Relaxed structures from a DFT study of a Si vacancy near the interface of SiO2 on Si(111)

They can include metastable forms and reference structures, such as a clean host or a free molecule. Learned potentials proposed many of the starting structures, and made any amorphous part.

A periodic cell (H12O170Si363, charge -1, net moment 1 μB), relaxed in HSE06:
545
Lattice="11.5491 13.3358 0 -11.5491 13.3358 0 -0.2515 0.7446 30.4363" pbc="T T T"
Si -2.053 17.03 0.54
Si -1.974 3.686 0.573
Si -0.116 0.317 0.713
Si -1.929 10.336 0.702
Si -5.93 10.379 0.698
Si 5.569 10.403 0.728
Si -3.921 13.59 0.678
Si 7.59 13.58 0.679
Si 1.951 16.856 0.746
Si 0.023 20.286 0.743
Si 3.762 20.308 0.746
Si -1.986 23.631 0.687
Si 1.848 23.653 0.74
Si 1.957 3.501 0.761
Si 0.066 7.019 0.766
Si 3.727 7.052 0.77
Si -0.039 13.711 0.829
Si -7.765 13.769 0.814
Si -5.891 17.004 0.848
Si 5.739 17.038 0.789
Si -3.9 6.926 0.866
Si 3.732 13.838 0.907
Si -3.953 20.26 0.867
Si 1.852 10.667 1.268
Si -3.929 9.234 1.363
Si 7.56 9.229 1.378
Si -3.918 15.854 1.412
Si 7.672 15.853 1.395
Si -0.132 15.959 1.412
Si -0.08 2.544 1.458
Si 1.902 5.776 1.495
Si -1.903 5.881 1.499
Si -7.788 9.195 1.518
Si -1.968 12.543 1.507
Si 9.529 12.508 1.489
Si -9.699 12.56 1.455
Si -5.862 12.565 1.519
Si 5.633 12.59 1.541
Si 1.896 19.111 1.491
Si -1.958 19.2 1.476
Si -0.068 22.518 1.499
Si -0.026 9.259 1.584
Si 3.724 9.27 1.628
Si -5.912 19.234 1.601
Si 5.693 19.228 1.587
Si 3.885 15.985 1.721
Si -7.73 15.884 1.774
Si 1.848 12.949 2.127
Si -0.083 2.498 3.832
Si -3.92 9.17 3.766
Si 7.6 9.17 3.777
Si -9.704 12.506 3.825
Si 9.514 12.481 3.842
Si -3.892 15.803 3.795
Si -0.073 15.832 3.766
Si 7.629 15.803 3.783
Si -1.964 19.138 3.831
Si -0.08 22.487 3.847
Si -1.963 5.81 3.851
Si 1.873 5.782 3.861
Si -7.771 9.159 3.864
Si -0.08 9.173 3.924
Si -1.878 12.445 3.863
Si -5.829 12.5 3.87
Si 5.559 12.462 3.896
Si 1.869 19.123 3.85
Si -5.864 19.168 3.93
Si 5.682 19.157 3.912
Si 3.778 9.184 3.96
Si 3.773 15.819 3.99
Si -7.756 15.83 4.06
Si 1.832 14.469 4.228
Si -3.91 4.693 4.593
Si -2.014 8.04 4.62
Si 1.849 8.012 4.629
Si -5.832 8.062 4.628
Si -7.775 11.39 4.632
Si -3.871 11.377 4.601
Si 0.156 11.409 4.611
Si 3.532 11.418 4.649
Si 7.561 11.379 4.604
Si -1.97 14.688 4.586
Si 5.715 14.686 4.643
Si 9.545 14.707 4.609
Si -3.905 18.03 4.596
Si -0.054 18.023 4.63
Si -2.02 21.379 4.592
Si 1.851 21.362 4.607
Si -0.087 24.717 4.612
Si -0.058 4.699 4.652
Si 3.78 4.725 4.735
Si 5.712 8.059 4.668
Si -9.725 14.706 4.668
Si -5.8 14.705 4.675
Si 3.768 18.045 4.712
Si 1.836 14.534 6.732
Si -0.079 11.327 6.94
Si -1.979 14.686 6.947
Si -3.918 4.692 6.953
Si -0.066 4.695 7
Si -5.842 8.039 6.982
Si -2.016 8.021 6.983
Si 1.852 8.015 6.98
Si 5.722 8.035 7.013
Si -3.909 11.348 6.961
Si 3.773 11.33 6.977
Si 7.616 11.349 6.964
Si -7.778 11.37 6.991
Si -9.718 14.69 7.021
Si -5.816 14.689 7.016
Si 5.709 14.679 6.987
Si 9.543 14.696 6.97
Si -3.903 18.029 6.955
Si -0.055 18.01 6.97
Si 3.769 18.021 7.029
Si -2.002 21.359 6.962
Si 1.853 21.356 6.96
Si -0.082 24.701 6.967
Si 3.781 4.708 7.059
Si 1.85 16.796 7.64
Si -2.001 3.584 7.749
Si -0.07 13.54 7.721
Si 3.762 13.556 7.723
Si -1.988 16.907 7.735
Si 5.718 16.908 7.745
Si -0.066 20.243 7.742
Si 1.838 23.578 7.743
Si -0.097 0.24 7.783
Si 1.849 3.582 7.792
Si -3.931 6.908 7.772
Si -0.075 6.921 7.766
Si 3.783 6.933 7.788
Si -1.992 10.239 7.767
Si 1.837 10.235 7.765
Si -5.842 10.261 7.762
Si 5.702 10.251 7.784
Si -7.767 13.592 7.782
Si -3.893 13.566 7.757
Si 7.63 13.567 7.758
Si -5.819 16.922 7.761
Si -3.913 20.244 7.777
Si 3.776 20.255 7.76
Si -2 23.584 7.755
Si 1.852 16.861 10.025
Si -2.001 3.588 10.097
Si 1.85 3.582 10.136
Si -3.931 6.914 10.134
Si -0.065 6.918 10.122
Si 3.783 6.918 10.129
Si -1.995 10.245 10.128
Si 1.829 10.219 10.11
Si -5.844 10.254 10.119
Si 5.707 10.251 10.134
Si -7.771 13.588 10.146
Si -3.911 13.564 10.106
Si -0.081 13.565 10.09
Si 3.762 13.584 10.1
Si 7.625 13.564 10.108
Si 11.448 13.57 10.139
Si -5.814 16.919 10.103
Si -1.992 16.918 10.084
Si 5.727 16.912 10.088
Si -0.059 20.249 10.099
Si 3.779 20.247 10.103
Si -3.919 20.251 10.139
Si -1.996 23.584 10.122
Si 1.829 23.566 10.096
Si 1.864 19.096 10.845
Si -0.091 2.47 10.882
Si -1.988 5.813 10.886
Si 1.863 5.804 10.915
Si -3.917 9.146 10.912
Si -0.089 9.124 10.949
Si 3.769 9.141 10.885
Si -9.712 12.447 10.874
Si 1.839 12.441 10.865
Si -5.837 12.471 10.919
Si -2.006 12.464 10.93
Si 5.695 12.474 10.908
Si 9.524 12.462 10.949
Si -7.745 15.838 10.884
Si -3.896 15.786 10.875
Si -0.08 15.792 10.851
Si 3.796 15.824 10.855
Si 7.643 15.786 10.877
Si -5.852 19.127 10.911
Si -1.979 19.143 10.878
Si 5.689 19.121 10.899
Si -3.912 22.482 10.918
Si -0.086 22.457 10.931
Si 3.766 22.473 10.861
Si -0.086 2.473 13.223
Si -1.973 5.819 13.232
Si 3.761 9.138 13.22
Si -9.723 12.43 13.218
Si 1.828 12.429 13.21
Si -3.886 15.783 13.221
Si -0.078 15.804 13.197
Si 7.658 15.783 13.224
Si -7.732 15.865 13.229
Si 3.811 15.861 13.206
Si 1.875 19.115 13.22
Si -1.965 19.152 13.225
Si 3.759 22.472 13.199
Si 1.874 5.802 13.274
Si -0.104 9.115 13.323
Si -3.915 9.15 13.27
Si -5.844 12.474 13.283
Si -2.041 12.473 13.307
Si 5.695 12.477 13.277
Si 9.499 12.471 13.322
Si -5.861 19.117 13.268
Si 5.683 19.113 13.257
Si -0.102 22.45 13.308
Si -3.909 22.486 13.276
Si -9.664 14.694 13.828
Si 1.886 14.691 13.82
Si -5.858 8.027 13.933
Si 5.696 8.029 13.947
Si -3.884 18.016 13.926
Si 7.659 18.016 13.929
Si -0.057 4.689 14.019
Si -7.783 11.342 14.004
Si 3.764 11.346 14.014
Si -5.831 14.726 14.011
Si 5.711 14.727 14.008
Si -0.051 18.017 14
Si 1.865 21.339 14.013
Si -2.042 8 14.135
Si 1.865 8.021 14.053
Si -0.119 11.358 14.054
Si -1.971 14.708 14.092
Si 9.57 14.708 14.107
Si -2.036 21.334 14.131
Si -0.122 24.691 14.056
Si -3.957 11.343 14.162
Si 7.581 11.344 14.167
Si 3.764 18.045 14.158
Si -7.779 18.051 14.179
Si -9.623 14.672 16.11
Si 1.926 14.67 16.101
Si -5.862 8.028 16.247
Si -3.862 17.984 16.24
Si 7.686 17.983 16.243
Si 5.691 8.028 16.262
Si -7.816 11.331 16.348
Si -0.019 18.032 16.349
Si -0.025 4.7 16.365
Si 1.875 8.025 16.406
Si 3.73 11.334 16.361
Si -0.181 11.353 16.41
Si -5.836 14.738 16.355
Si 5.711 14.739 16.354
Si 1.877 21.353 16.37
Si -0.183 24.688 16.415
Si -2.081 7.939 16.532
Si -1.943 14.732 16.484
Si 9.602 14.732 16.499
Si -2.075 21.274 16.529
Si -4.009 11.322 16.581
Si 7.534 11.324 16.586
Si -7.779 18.062 16.624
Si 3.764 18.061 16.606
Si -7.753 13.571 17.012
Si 0.07 13.613 17.045
Si 3.794 13.576 17.015
Si 1.815 3.442 17.14
Si 1.758 10.266 17.087
Si -11.478 13.613 17.054
Si -3.937 13.631 17.148
Si 1.816 16.773 17.134
Si 5.791 16.971 17.147
Si 1.762 23.594 17.064
Si -1.937 3.668 17.23
Si -4.108 6.779 17.152
Si -0.044 6.915 17.169
Si 7.607 13.632 17.161
Si -5.752 16.969 17.153
Si -1.933 17.003 17.215
Si -4.101 20.113 17.156
Si -0.036 20.247 17.151
Si 3.852 7.045 17.308
Si -5.997 10.144 17.253
Si 5.55 10.146 17.265
Si -2.068 10.165 17.3
Si 3.848 20.38 17.29
Si -2.074 23.5 17.303
H -7.81 13.601 18.491
H 3.734 13.619 18.494
O -10.995 13.785 18.633
O 0.552 13.783 18.623
O 1.527 2.987 18.718
O -4.657 6.46 18.701
O 1.637 10.303 18.719
O 1.535 16.315 18.713
O -4.636 19.788 18.708
O 1.659 23.618 18.697
O -4.116 13.845 18.773
O 7.427 13.843 18.786
O -5.417 17.206 18.762
O 6.112 17.213 18.758
O -1.825 3.903 18.869
O 4.14 7.439 18.911
O -6.306 9.841 18.867
O 5.242 9.845 18.881
O -1.817 17.239 18.854
O 4.13 20.777 18.894
O -2.019 9.986 18.951
O -2.04 23.322 18.955
Si 0.163 6.816 19.498
Si -10.346 14.962 19.536
Si 1.199 14.957 19.531
Si 0.171 20.15 19.481
Si 6.545 18.504 19.645
Si -4.984 18.496 19.651
Si -7.009 8.723 19.838
H 1.206 5.839 19.887
Si 4.538 8.728 19.852
H 1.208 19.171 19.876
O -1.296 6.263 20.039
O -1.294 19.605 20.013
O 0.599 8.281 20.101
Si 1.608 9.559 20.142
O -3.6 11.681 20.127
Si -3.524 13.287 20.149
O 0.604 21.614 20.085
Si 1.618 22.888 20.126
Si -2.036 4.816 20.201
O 7.953 11.692 20.156
Si 8.016 13.299 20.17
Si -2.018 18.152 20.187
O -2.001 13.767 20.321
O 9.534 13.794 20.347
O -9.001 14.437 20.261
O 2.531 14.418 20.269
O -3.629 4.904 20.446
Si -2.657 10.395 20.377
Si -2.663 23.731 20.387
O 3.137 9.194 20.511
O -3.609 18.228 20.454
O 3.144 22.525 20.508
O 0.131 1.899 20.707
O 0.122 15.232 20.696
O -6.221 18.693 20.691
O 5.308 18.7 20.686
O -3.56 9.24 21.045
O -6.014 8.495 21.121
O 5.528 8.501 21.138
O -3.567 22.58 21.062
O 1.107 10.642 21.219
O 1.112 23.981 21.191
O -1.502 10.728 21.433
O -4.34 13.866 21.38
O 7.189 13.879 21.393
Si -0.914 14.223 21.414
Si 10.644 14.226 21.427
O -1.494 24.05 21.433
O -1.436 4.149 21.524
O -1.385 17.495 21.498
O -6.78 14.744 21.552
O 4.741 14.737 21.564
Si -8.377 14.812 21.694
Si 3.143 14.805 21.705
O -0.153 12.904 21.941
O -0.148 26.231 21.926
Si -4.832 9.15 22.042
Si -0.121 11.292 22.02
Si -0.111 24.62 22.005
Si 6.711 9.151 22.061
O -8.832 16.308 22.125
O 2.692 16.308 22.115
Si -6.35 18.832 22.299
Si 5.187 18.839 22.295
Si -5.508 14.232 22.389
Si 6.012 14.228 22.4
O 1.413 6.874 22.608
O -5.232 10.606 22.62
O 6.316 10.607 22.641
O -1.558 15.112 22.61
O 10.028 15.107 22.645
O 1.412 20.254 22.594
O -4.91 6.07 22.69
O -4.904 19.407 22.704
O 3.955 6.437 22.773
O -8.899 13.789 22.843
Si -1.131 16.669 22.847
O 3.95 19.784 22.776
Si -1.122 3.338 22.868
O 2.612 13.797 22.864
H 0.645 7.302 22.986
H 0.649 20.689 22.974
O -6.43 17.434 23.106
O 5.101 17.44 23.102
O 0.421 3.438 23.229
O -5.94 12.972 23.265
O 5.58 12.961 23.265
O 0.402 16.717 23.259
O -4.425 8.383 23.429
O -4.948 15.343 23.401
O 6.555 15.333 23.428
O -4.439 21.719 23.449
Si 1.983 3.4 23.51
Si 1.97 16.734 23.507
O 0.036 24.168 23.534
Si 2.564 6.358 23.623
O 0.013 10.847 23.551
Si 2.55 19.71 23.61
Si -5.494 11.569 23.885
Si 6.043 11.571 23.901
Si -4.507 6.879 24.011
O 2.389 18.173 24.028
Si -4.522 20.216 24.033
O -1.859 3.99 24.132
O 2.43 4.821 24.06
O -1.888 17.346 24.082
Si -5.554 16.605 24.178
Si 5.972 16.617 24.183
Si -9.275 14.055 24.404
Si 2.273 14.075 24.434
O -3.109 6.312 24.626
O -9.203 15.646 24.646
O 2.374 15.667 24.65
O -10.79 13.611 24.678
O -3.124 19.653 24.652
O -6.723 11.073 24.798
O 4.822 11.068 24.822
O 0.761 13.65 24.76
O -4.326 17.389 24.845
O 7.223 17.392 24.814
O -4.208 11.763 24.865
O 7.324 11.789 24.88
H 9.866 13.123 24.89
O 2.392 7.146 25.036
Si 0.726 10.6 24.966
O 2.299 10.927 24.952
H -1.678 13.173 24.966
O 2.376 20.482 25.032
Si 0.731 23.926 24.958
O 2.309 24.231 24.957
Si -2.9 4.749 25.072
Si -2.895 18.086 25.071
O -5.746 19.968 25.085
O 5.829 19.969 25.074
O 0.617 9.035 25.292
O -8.233 13.264 25.348
O 0.599 22.365 25.295
O 3.332 13.28 25.355
O -6.522 16.173 25.392
O 5.015 16.231 25.421
Si -7.993 11.682 25.586
Si 3.551 11.694 25.596
Si -0.43 26.412 25.639
Si -0.424 13.087 25.711
O 0.005 11.552 26.05
O 0.009 24.891 26.031
Si 1.497 7.958 26.11
Si 1.474 21.28 26.108
Si -4.019 11.988 26.462
Si 7.543 12.026 26.471
O -2.45 4.648 26.621
O -2.38 17.964 26.599
Si -5.814 19.607 26.67
Si 5.764 19.635 26.662
O -2.609 11.345 26.929
O 8.938 11.332 26.91
O -4.084 13.549 26.859
O 7.559 13.593 26.852
O 0.372 7.174 26.994
O 10.98 13.97 26.963
Si -6.48 16.589 26.954
Si 5.115 16.625 26.985
O -5.775 18.043 27.048
O 0.339 20.491 26.974
O -0.562 13.921 27.078
O 5.832 18.077 27.067
O -4.485 7.069 27.184
O 2.504 8.622 27.187
O -7.777 11.47 27.177
O 3.758 11.481 27.187
O -4.485 20.324 27.19
O 2.475 21.931 27.2
O 4.386 6.823 27.331
O -5.185 11.236 27.251
O 6.36 11.349 27.305
O 4.388 20.165 27.281
O -7.94 16.672 27.607
O 3.691 16.688 27.708
O -0.599 3.162 27.8
O -0.905 9.42 27.785
O 1.59 15.207 27.847
O -5.675 15.463 27.77
O 5.948 15.489 27.754
O -3.12 15.773 27.754
O -0.925 22.734 27.796
Si -2.104 3.735 27.916
O 8.505 15.776 27.884
Si -2.151 17.035 27.911
Si 3.79 8.134 28.041
O 4.926 9.269 27.985
Si -6.53 10.854 28.014
Si 5.015 10.877 28.02
Si -4.276 14.699 27.976
Si 7.327 14.709 27.998
O -9.98 15.114 27.963
O -0.66 16.428 27.958
Si 3.764 21.432 28.04
Si -0.028 1.669 28.063
O -2.05 7.094 28.106
Si -0.618 7.843 28.098
O -6.672 9.253 28.06
Si -2.218 10.315 28.113
Si 0.028 14.973 28.139
O -2.073 20.411 28.13
Si -0.64 21.153 28.092
Si -2.25 23.626 28.09
O -3.489 22.588 28.201
Si -3.547 7.667 28.318
O -3.453 9.276 28.272
Si -3.574 20.981 28.31
Si -8.866 15.993 28.729
Si 2.672 16.001 28.741
O -2.272 4.482 29.345
O -2.419 17.796 29.317
O -0.473 1.102 29.505
O -2.038 11.128 29.489
O 5.032 11.348 29.549
O -6.458 11.392 29.523
O -4.201 14.109 29.472
O 7.308 14.072 29.477
O 0.021 20.998 29.547
O 3.382 21.024 29.54
O -2.106 24.434 29.475
O 1.984 3.839 29.606
O 0.022 7.713 29.564
O 3.401 7.81 29.559
O -0.174 14.361 29.618
O -8.033 14.945 29.649
O 1.961 17.199 29.589
O -4.229 7.264 29.704
O 3.347 14.885 29.713
H 5.353 17.803 29.744
O -4.277 20.628 29.7
H 1.607 24.357 29.685
H -6.305 17.747 29.804
H 1.625 11.849 30.269
